W [Im-3m], adsorbed atomic O on the (110) surface, unreconstructed, with the step along [1-11], on the vicinal (5 4 -1) surface with terraces 11.6 Å wide, one O per 8.2 Å of step, with O at the step, bonded to 2 W of the step's edge / DFT-PBEsol / z − z(unrelaxed step edge) 1.12 Å / signed horizontal distance from the ideal, unrelaxed step edge (downhill positive) 0.59 Å / shortest oxygen-tungsten distance 1.92 Å
Al [Fm-3m, #225], atomic hydrogen adsorbed on the (111) surface, stepped (332) slab, no reconstruction, step type: B (close-packed, triangular microfacet), terrace width: 13.1 Å, coverage: 1 H per 8.5 Å of step, site: fcc hollow at step, H–Al bonds: 2 terrace + 1 step foot / DFT-PBEsol / z − z(unrelaxed step edge) -1.38 Å / signed horizontal distance from the ideal, unrelaxed step edge (downhill positive) 2.58 Å / shortest hydrogen-aluminum distance 1.89 Å